DFT results

| Crystal | Symmetry | Case | Functional | Remark | Result |
|---|---|---|---|---|---|
| bulk tetragonal (P42/nmc) HfO2 | - | clamped to the polar phase's lattice in its (100) plane, pseudocubic indices, fourfold axis in the plane along the polar phase's long axis | r2SCAN+rVV10 | not checked against measurements | calculated Eg 5.2 eV |
| an isolated pair of neutral Mg and Rh atoms | - | lowest electronic state found, spin-unrestricted | scalar-relativistic r2SCAN | - | expectation value of S² at a separation of 0.2 Å 3.75; expectation value of S² at a separation of 0.25 Å 3.75; expectation value of S² at a separation of 0.3 Å 3.75; expectation value of S² at a separation of 0.35 Å 3.75; expectation value of S² at a separation of 0.4 Å 0.75; expectation value of S² at a separation of 0.45 Å 0.76 |
| gas-phase dissociative ionization e⁻ + ZnCpEt → ZnEt⁺ + Cp + 2 e⁻ | - | - | ωB97M-V//ωB97X-D3(BJ) | not checked against measurements | minimum energy thermochemically required for the reaction at 0 K 10.04 eV |
| elementary step (CH₃)₂NNH₂* + O* → CH₃N(CH₂)NH₂* + OH* on Mo(110) | - | - | harmonic transition-state theory on optB88-vdW//rev-vdW-DF2 | the same calculation in rev-vdW-DF2 missed its lab check on barriers | common logarithm of the rate constant of the forward reaction in s⁻¹ per site, at 200 °C and unit coverages -1.1; common logarithm of the rate constant of the forward reaction in s⁻¹ per site, at 300 °C and unit coverages 1.2; common logarithm of the rate constant of the forward reaction in s⁻¹ per site, at 400 °C and unit coverages 2.9; log10 of the reverse reaction rate per site in s⁻¹ at unit coverages and 300 °C 4.7 |
| AlCl3 adsorbed on bare TiC(100) | - | coverage 0.82 per nm², intact | r2SCAN+rVV10 | - | surface distortion energy 0.20 eV; adsorbate deformation energy 0.92 eV; interaction energy of adsorbate and substrate frozen in their adsorbed geometries -3.69 eV; nonlocal dispersion contribution to the adsorption energy -0.47 eV; zero-point vibrational energy difference upon adsorption 0.03 eV; highest-frequency harmonic mode of the adsorbate 523 cm-1 |
| α-cristobalite SiO₂(101) surface with 4.9 single silanol groups per nm² | - | band of the O-H stretch of OH bonded to Si (the lower in wavenumber of 2 such; one mode per cell) at the reacting site after the step O-Hf(C5H5)(NMe2)2* → O-HfH(C5H5)(NMe2)* + MeN=CH2 (earlier: HfCp(NMe2)3 binds at O-H and loses NMe2 as HNMe2), 1.6 nm² supercell | DFT-PBEsol | not checked against measurements; the product may have lower forms | surface-normal component of the infrared intensity per cell 19 km/mol |
| (001)-oriented SrRuO₃/P4mm-PbTiO₃/SrRuO₃ heterostructure with SrO-terminated electrodes under short-circuit boundary conditions | - | 17 cation planes thick, ending in TiO2, cubic perovskite SrRuO3 strained to fit the film, abrupt single-domain model, with Al in place of all the outermost cations at its top interface, polarized toward the top interface, reached by spontaneous reversal from the opposite polarity, at the interface that the polarization points toward | r2SCAN+rVV10 | not checked against measurements; the film reconstructed here | Al(film)–Sr(electrode) contacts per unit interface area 26.6 per nm²; smallest interatomic separation between film-side Al and electrode-side Sr 3.29 angstrom; average Al–Sr contact length (Al in the film, Sr in the electrode) 3.29 angstrom; Pb(film)–Sr(electrode) contacts per unit interface area 6.6 per nm²; smallest interatomic separation between film-side Pb and electrode-side Sr 3.48 angstrom; average Pb–Sr contact length (Pb in the film, Sr in the electrode) 3.48 angstrom |
| gas-phase dissociative electron attachment e⁻ + NMe2Pr → (CH3)2NCH2CH2 + CH3⁻ | - | parent molecule: N,N-dimethylpropylamine | r2SCAN-D4//ωB97X-D3(BJ) | not checked against measurements | minimum energy thermochemically required for the reaction at 0 K 3.51 eV |
| Cu (copper) | Fm3̄m | under (001)[100] shear, all other stress components relaxed | DFT-r2SCAN | not checked against measurements | shear strain (engineering) at peak stress 11.2 % |
| polar Pca2₁ ZrO₂ containing Ba on 9.38% of cation sites together with compensating O-site vacancies on 4.69% of O sites | - | σ = 0, single SQS configuration, Zr₂₉Ba₃O₆₁ | HSE06 on r2SCAN+rVV10 geometries | not checked against measurements; the polar phase is strongly distorted | calculated Eg (counting any defect levels) 5.2 eV |
| reaction TiCpCl3(g) + 21/2 SiH2Cl2(g) → TiSi2(s) + CpH(g) + 7 SiHCl3(g) + 3/2 SiCl2(g) + 13/2 H2(g) | - | - | ωB97M-V with measured sublimation enthalpies and rev-vdW-DF2's formation energy of the solid | this method missed its lab check | reaction enthalpy ΔH at T = 298 K 1.44 eV |
| gas-phase DI channel e⁻ + Ir(O)H → 2e⁻ + IrH⁺ + O | - | - | ωB97M-V//ωB97X-D3(BJ) | not checked against measurements | minimum energy thermochemically required for the reaction at 0 K 13.30 eV |
| acid dissociation [HfF₂(OH)₂(H₂O)₂] ⇌ [HfF₂(OH)₃(H₂O)]⁻ + H⁺ in water | - | - | ωB97M-V/SMD//B3LYP-D4 with no outer waters and a literature proton hydration energy | this method missed its lab check; the method's mean absolute error on like measurements is 4.1 log units | acid ionization constant (pK_a) at 25 °C 6.2; standard free energy of reaction (ΔG°_r, 25 °C) 35.3 kJ mol⁻¹ |
| amorphous phase of GeS₂ | - | reaction S-S + HF → S-F + H-S of one molecule with one S-S bond, at one 2.05 Å bond picked as typical, with the attacked S bonded to 1 S and 1 Ge, and the leaving S to 2 S at an angle of 107° to the bond | r2SCAN+rVV10 | a learned potential made the glass; other bonds change too; the highest of 2 saddles; a higher saddle may lie on the way | ZPE of the transition state minus that of the free gas and the empty glass -0.06 eV |
| CoAl (cobalt aluminide) | Pm3̄m | free-standing [111] nanowire (d = 0.42 nm), 6-atom Al₃Co₃ repeat unit | r2SCAN on rescaled PBEsol geometries | this method missed its lab check on elements' work functions | WF 4.32 eV |
| gaseous tert-butanol (tBuOH) | - | C atom (bonded to O and 3 C), isolated molecule | r2SCAN on r2SCAN+rVV10 geometries | - | ground-state Bader charge of C 0.56 e; Q_Bader of C (final state, incl. core-hole charge) -0.56 e |
| amorphous InGaZnO4 with 6.9 OH per nm² | - | surface In atom (bonded to 5 O; 4.2 Å below the adsorbate-free surface's top heavy atom) beside reacted SiCl4 (split into Cl3Si (on O) and Cl (on Ga)), coverage 0.86 per nm² | r2SCAN ΔSCF on r2SCAN+rVV10 geometries | its lab check passed, but had no case like this; one small patch, and a learned potential made the glass; the surface is metastable, as it has a lower form; its calibration, in a metal, may not carry over; other products may be lower | In 3d5/2 BE (vs. E_vac of the adsorbate-free surface, one-point calibration to experiment) 449.18 eV |
| amorphous Al2O3 with 7.2 OH per nm² | - | reaction [C5H7O2]* + Ru(EtCp)2 → EtCp* + [C5H7O2]Ru(EtCp)* (Ru(EtCp)2 = bis(ethylcyclopentadienyl)ruthenium) at a full inhibitor layer of acetylacetone (enol) (bound by Hacac + OH* → C5H7O2* + H2O; 3.6 per nm²), 1.11 nm² cell | rev-vdW-DF2//r2SCAN+rVV10 | not checked against measurements; a surface atom is drawn up, over an unknown barrier; crowded by its periodic images; from a constrained structure, not a true saddle; one patch of a glass that a learned potential made; the slab has a lower form | Ea from the adsorbed state 4.12 eV |
| ligand redistribution Rh(CH₂CHCH₂)₃(g) + AlI₃(g) → Rh(CH₂CHCH₂)₂I(g) + Al(CH₂CHCH₂)I₂(g) | - | - | PBE0-D3(BJ)//ωB97X-D3(BJ) | not checked against measurements | ΔHTS (298 K, singlet, step 1 of 2, vs. separated reactants) -47.2 kJ mol⁻¹ |
| polar Pca2₁ ZrO₂ containing Be on 3.12% of cation sites together with compensating O-site vacancies on 1.56% of O sites | - | (001) film, +2% biaxial strain, one Zr₃₁BeO₆₃ SQS | r2SCAN+rVV10 | - | calculated density 5.713 g/cm^3; effective infrared-active mode frequency 268 cm-1 |
| otherwise H-terminated 4H-SiC(0001) with bilayer steps | - | reaction SiH2Cl* + H* → SiH2* + HCl(g) (elimination from an adsorbed fragment; the group's Cl leaves with the other site's H, and its Si atom bonds to that site) at an atom of a step's edge and a top atom bonded to it (C-SiH2Cl and Si-H), surface cell area 2.62 nm² | ωB97M-V//r2SCAN+rVV10 with a CCSD(T) cluster correction | not checked against measurements; the initial surface has a lower form | overall reaction energy, products separated 2.67 eV; ΔE(ads. products), pre-desorption reaction energy 2.52 eV |
| t-phase (P42/nmc) Hf₀.₅Zr₀.₅O₂ with Gd and Ge dopants on 6.25% and 3.12% of the cation sites and compensating vacancies on 1.56% of the O sublattice | - | σ = 0, single SQS configuration, Zr₁₅Hf₁₄Gd₂GeO₆₃ | HSE06 on r2SCAN+rVV10 geometries | not checked against measurements; 4f levels left out | calculated Eg (counting any defect levels) 5.8 eV |
| NiCp2 adsorbed on Ni/Si-terminated NiSi(010) (axes b < a < c) | - | - | detailed balance with unit sticking on RPBE//rev-vdW-DF2 | the same calculation in rev-vdW-DF2 missed its lab check on binding energies | lg(k_des/s⁻¹) at T = 200 °C 9.9; lg(k_des/s⁻¹) at T = 300 °C 11.5; lg(k_des/s⁻¹) at T = 400 °C 12.5 |
| elementary step CH₃CH₂NHCH₃* + * → CH₃NHCH₂CH₂* + H* on Ni(111) | - | - | optB88-vdW//rev-vdW-DF2 | the same calculation in rev-vdW-DF2 missed its lab check | forward barrier Ea,fwd, referenced to the adsorbed reactant 0.83 eV; transition-state energy referenced to the vapour-phase reactant -0.46 eV |
| Pt2Mo-type VNi₂ | Immm | r2SCAN-relaxed structure, a < b < c | r2SCAN + Boltzmann transport with a constant mean free path | this method missed its lab check; a component's sign depends on the scattering that is assumed; so anisotropic that a polycrystal's value can lie far from the mean | low-field ordinary Hall constant at 295 K for a field applied along the a direction (positive if hole-like) 0.540 ×10⁻¹⁰ m³/C; ordinary low-field Hall coefficient RH for B ∥ b at 295 K (negative for electrons) -0.248 ×10⁻¹⁰ m³/C; low-field ordinary RH (295 K, H ∥ c) 0.774 ×10⁻¹⁰ m³/C; directionally averaged low-field Hall coefficient R0 at T = 295 K 0.355 ×10⁻¹⁰ m³/C |
| amorphous Ga2O3 | - | O atom (bonded to 3 Ga; 2.54 Å from the defect) at an O vacancy holding two H (charge +2; as one H on metal and a hydroxyl; the missing O was bonded to 3 Ga; nearest metals Ga at 1.8 Å, Ga at 1.9 Å, Ga at 2.2 Å, Ga at 2.8 Å and Ga at 2.9 Å) | DFT-r2SCAN | not checked against measurements; a learned potential made the glass; without the cell's charged background, about 0.2 eV higher per unit of positive charge; with the core hole its sign may differ | initial-state contribution to the O 1s binding energy shift from the average over O atoms in the defect-free film 0.62 eV; O 1s binding energy shift in the initial-state approximation, relative to the same atom without the defect 0.53 eV |
| LiCu₂Sn | P6₃/mmc | crystal structure from r2SCAN | LAK + Boltzmann transport with a constant relaxation time | the same calculation in r2SCAN missed its lab check on Hall coefficients for a constant mean free path | low-field ordinary Hall constant at 295 K for a field applied along the a direction (positive if hole-like) 1.56 ×10⁻¹⁰ m³/C; low-field ordinary RH (295 K, H ∥ c) 4.36 ×10⁻¹⁰ m³/C; directionally averaged low-field Hall coefficient R0 at T = 295 K 2.49 ×10⁻¹⁰ m³/C |
| clean (110) surface of tungsten in comparison with amorphous Ta₂O₅ bearing 4.7 OH per square nanometer | - | initial uptake of tetrakis(dimethylamido)hafnium after the inhibitor aniline (100 Pa; a full layer wherever it stays), 10 Pa precursor partial pressure | transition-state theory on rev-vdW-DF2//r2SCAN+rVV10 (no better than guessing on published processes) | this method missed its lab check on sticking probabilities; first steps on ideal surfaces, not a film's selectivity; one patch of a glass that a learned potential made; the slab has a lower form; this approach missed its lab check on selectivity; uptake on Ta2O5 is rough; uptake on W(110) is rough | orders of magnitude by which uptake on W(110) is faster than on Ta₂O₅ at 150 °C 19.2; orders of magnitude by which uptake on W(110) is faster than on Ta₂O₅ at 250 °C 15.5; orders of magnitude by which uptake on W(110) is faster than on Ta₂O₅ at 350 °C 13.1 |
| Si vacancy near the interface of SiO2 on 4H-SiC(11-20) | - | 0.7 Å into the 4H-SiC from interface 2, at a site bonded to 3 C + 1 O, Fermi level at the VBM of 4H-SiC, against Si | DFT-HSE06 | one site in one model; the defect moves or rebonds away from this site; includes a wider rearrangement of the stack; not checked against measurements | formation energy of the defect with charge q = +1 1.61 eV |
| SiMe3Cl adsorbed on bare TiN(111), ending in Ti | - | coverage 1.08 per nm², intact | vdW-DF2 | at best metastable, as a reacted form is lower in r2SCAN+rVV10 | shortest Cl(adsorbate)-Ti(surface) bond length 2.62 angstrom |
| a-InGaZnO (In:Ga:Zn = 5:1:6) with one O atom replaced by F | - | at an O site originally bonded to Zn at 1.97 Å, In at 2.05 Å, In at 2.12 Å, Zn at 2.33 Å, Fermi level at the conduction band minimum, against ½F2 and ½O2 | HISS | a learned potential made the glass; not checked against measurements; one site in one model | formation energy at charge +1 -0.98 eV |
| B19 AuCd | Pmma | r2SCAN structure, axes b < a < c | LAK | - | resistivity–mean free path product for transport along a, constant-λ approximation 8.87 ×10⁻¹⁶ Ω m²; ρ₀λ product along b (constant mean free path approximation) 9.46 ×10⁻¹⁶ Ω m²; ρ₀λ product along c (constant mean free path approximation) 9.58 ×10⁻¹⁶ Ω m²; resistivity-mean free path product ρλ in the constant-λ approximation (from the orientationally averaged conductivity) 9.29 ×10⁻¹⁶ Ω m² |